{"compound": "gas-phase reaction Si(OMe)3(OtBu) → Si(OMe)2(OtBu) + OMe", "method": "PBE0-D3(BJ)", "remark": "not checked against measurements", "bond dissociation enthalpy at 298 K [kJ mol⁻¹]": 487.7, "ΔS_rxn at 298 K and 1 bar [J/(mol K)]": 185}
{"compound": "the reaction CH3CH2OH* → CH2CH2OH* + H* on Rh(111) precovered with 6.0 Cl per nm²", "system": "1.01 nm² cell", "method": "r²SCAN+rVV10//rev-vdW-DF2", "remark": "the same calculation in rev-vdW-DF2 missed its lab check on clean surfaces' barriers; any barrier to entering the layer is left out; the slab's lower magnetic state isn't used", "TS energy vs. gas-phase reactant [eV]": -0.23}
{"compound": "formation of cyclo[C(CHCH3)CCHCHCH]* and H* from cyclo[C(CHCH3)CHCHCHCH]* on the NiSi(111) facet with Ni/Si termination", "method": "RPBE//rev-vdW-DF2", "remark": "not checked against measurements", "ΔEr (each adsorbed species calculated separately) [eV]": -0.21}
{"compound": "surface reaction C2H5_ads → CH3_ads + CH2_ads on RuAl(100), Al termination", "method": "RPBE//rev-vdW-DF2", "remark": "not checked against measurements", "ΔEr (each adsorbed species calculated separately) [eV]": 0.40}
{"compound": "tetragonal TiBaO3", "system": "Y incorporated on the Ti sublattice (Y_{Ti})", "method": "hybrid DFT (HSE06)", "remark": "the perfect host is probably unstable at 0 K; not checked against measurements", "PL band width W(300 K) for electron capture by the 0 state [eV]": 0.61}
{"compound": "gas-phase ion-pair formation e⁻ + SiHMe2Cl → SiHMeCl⁺ + CH3⁻ + e⁻", "method": "r²SCAN-D4//ωB97X-D3(BJ)", "remark": "not checked against measurements", "0 K thermochemical threshold energy [eV]": 11.10}
{"compound": "the sublimation Al2(C7H8NO)2(Me)4(s) → Al2(C7H8NO)2(Me)4(g) (C7H8NO has SMILES CC([O-])c1ccccn1)", "system": "molecular crystal, space group P2/c, 2 formula units per primitive cell, hypothetical packing copied from the Ga analogue", "method": "r²SCAN+rVV10//rev-vdW-DF2", "remark": "the same calculation in rev-vdW-DF2 missed its lab check on differences between like compounds", "electronic sublimation energy (no vibrational corrections) [kJ mol⁻¹]": 166.2, "sublimation enthalpy at 298 K from the static energy with a −2RT correction [kJ mol⁻¹]": 161.2}
{"compound": "amorphous HfO2 with 6.7 OH per nm²", "system": "reaction O-H* + HfCp(NMe2)3 → O-Hf(C5H5)(NMe2)2* + HNMe2 (HfCp(NMe2)3 = (cyclopentadienyl)tris(dimethylamido)hafnium) at a full inhibitor layer of aniline (bound by aniline + OH* → C6H6N* + H2O; 4.2 per nm²), 1.19 nm² cell, gas at 10 Pa", "method": "transition-state theory on HSE06-D3(BJ)//r²SCAN+rVV10", "remark": "not checked against measurements; a surface atom is drawn up, over an unknown barrier; an unconfirmed saddle; one patch of a glass that a learned potential made; with estimated vibrations", "Arrhenius activation energy of the reaction from the adsorbed state at 250 °C [eV]": 2.46, "log10 of the surface reaction rate constant relative to the adsorbed state, k in s⁻¹, T = 250 °C": -15.6, "log10 of the reaction probability at 250 °C": -28.2}
{"compound": "SiOCH model surface of methylated a-SiO2 (2.8 Si-CH3/nm², 1.4 OH/nm²)", "system": "reaction benzotriazole → C6H4N3* + H* (by N-H scission, opening one of the surface's Si-O bonds), lateral cell area: 1.45 nm²", "method": "r²SCAN+rVV10", "remark": "this method missed its lab check on barriers; one patch of a glass that a learned potential made; the slab may have a lower form", "ΔE‡ (from the adsorbed state) [eV]": 1.89, "apparent barrier (transition state vs. separated reactants) [eV]": 0.94}
{"compound": "Sc2Pd", "space_group": "Fd-3m", "system": "r2SCAN structure", "method": "LAK + Boltzmann transport with a constant relaxation time", "remark": "the same calculation in r2SCAN missed its lab check on Hall coefficients for a constant mean free path; it has a gap, or nearly one, in some functional, so may be no metal", "295 K ordinary Hall coeff. (low field, − for electrons, + for holes) [×10⁻¹⁰ m³/C]": 0.458}
{"compound": "gaseous [NbF5]2", "system": "name: niobium pentafluoride dimer", "method": "ωB97X-D3(BJ)", "R_Nb–Nb [Å]": 3.403, "minimum interatomic separation between Nb and F [Å]": 1.824}
{"compound": "amorphous In-Zn oxide (In:Zn = 1:2)", "system": "Zn atom (bonded to 4 O; 2.52 Å from the defect) at interstitial H (charge -1; as a hydroxyl; nearest metals Zn at 2.4 Å, Zn at 2.5 Å, In at 2.6 Å, In at 2.6 Å and In at 2.8 Å)", "method": "LAK on r²SCAN geometries", "remark": "such values missed their lab check; a learned potential made the glass; it may ionize in a larger cell; metals trap two of the electrons, and in HSE06 such forms are almost never as stable as charge +1; includes a lasting rearrangement of the glass; the sign means little, as η is near 1", "⁶⁷Zn NMR quadrupolar coupling parameter C_Q [MHz]": 13.3}